Ga3Al4P7 (space group R3m), P-site Sn (Sn_P) (site 4 of 7), 14.3% Sn; DFT-LDA; calculated occupied-unoccupied gap: 0.000 eV
tetragonal CuBS2 (space group I-42d, #122), neutral antisite B on the Cu sublattice, simulation box of 32 atoms; DFT-LDA (remark: doubtful); total spin moment ms of the cell: 0.338 Bohr magnetons; max. atomic spin moment ms: 0.024 Bohr magnetons
Zn2ScGa3O8 (space group R-3m); MACE-MPA-0+D3(BJ) (machine-learned potential); ΔEf: -2.2 eV atom⁻¹
Zr5CN4(100) slab (space group C2/m), 14.0 Å film; DFT (r2SCAN) (remark: doubtful: it includes the strain energy of another functional's geometry); specific surface energy: 2.7 J m-2
InGaO3 (space group R3c), P substituting for In, 1 in 8; HSE06@PBE; calculated largest spacing between adjacent energy levels near the Fermi level: 1.942 eV; calculated occupied-unoccupied gap: 1.599 eV [measured: undoped InGaO3 (β-Ga2O3 type, C2/m): band gap 3.3 eV (approximate)]
CrZnTe2(11-20) slab (space group R-3m), 3.9 Å film; DFT-LDA (remark: not the ground state; doubtful: it includes the strain energy of another functional's geometry); specific surface energy: 0.6 J m-2
HfZr2TiO8 (space group I-4), neutral missing O atom (v_O) (3-fold site), 24-atom cell, from the pure elements; MACE-MPA-0 (machine-learned potential); E_form: 5.4 eV
TaW(010) slab (space group Cmme), 4.6 Å film; DFT-LDA; work function: 4.9 eV
ordered Zr0.5Ti0.5O2(001) slab (space group I41/a), 7.8 Å film; DFT (PBEsol); VBM depth below vacuum: 7.4 eV
ε-FeSi-type NiSi(001) slab, 4.5 Å film; DFT (PBEsol); average nearest-neighbor distance ⟨dNN⟩: 2.270 Å; distance between the top and bottom atomic planes of the slab: 2.816 Å; shortest interatomic distance: 2.252 Å
Na4IrO4(001) slab (space group I4/m), 7.0 Å film; DFT (PBE); work function: 3.3 eV
RbCd4As3(11-20) slab (space group R-3m), 8.9 Å film; DFT (PBEsol); E_vac − E_CBM: 4.0 eV
CsZnBAsPO8 (space group P1); MACE-MPA-0 (machine-learned potential); ΔEf: -2.1 eV atom⁻¹
galena (PbS) (space group Fm-3m), (110)-oriented surface, 10.6 Å film; hybrid DFT (HSE06); calculated minimum direct band gap: 0.528 eV [measured: bulk PbS (rocksalt, Fm-3m): smallest direct gap 0.41 eV (300 K, direct)]
PbCdSSe (space group R3m), (11-20) surface, 4.2 Å film; DFT (PBEsol); VBM depth below vacuum: 5.2 eV
ordered SnSe0.5Te0.5 (space group C2/m), sheet, 1 layer; rev-vdW-DF2; calculated minimum direct band gap: 0.697 eV
sinoite (Si2N2O), (010)-oriented surface, 5.5 Å film; PW91; E_vac − E_CBM: 3.7 eV
TiSiO4(100) slab (space group Pmn21), 8.5 Å film; DFT (PBE); specific surface energy: 1.3 J m-2
monoclinic Ga2O3(100) slab, 18.2 Å film; DFT (PBEsol); calculated minimum direct band gap: 1.830 eV [measured: bulk Ga2O3 (β, C2/m): smallest direct gap 4.9 eV (ARPES)]
GeBiSbSe4, sheet; DFT (PBEsol); a: 3.989 Å; z_max − z_min of the atomic positions: 10.34 Å
zinc-blende GaP; DFT (PBE); frequency of the highest optical mode at Γ in the computed cell: 352.8 cm⁻¹
MgCdSnSiO6 (space group R3), neutral missing Mg atom (v_Mg), 70-atom cell; r2SCAN+rVV10; total spin moment ms of the cell: 2 Bohr magnetons; max. atomic spin moment ms: 0.119 Bohr magnetons
ScGaN2 (space group P3m1), (11-20) surface, 10.1 Å film; DFT (PBEsol); E_vac − E_CBM: 2.4 eV
InGaS2 (space group R3m); r2SCAN+rVV10; calculated minimum direct band gap: 1.343 eV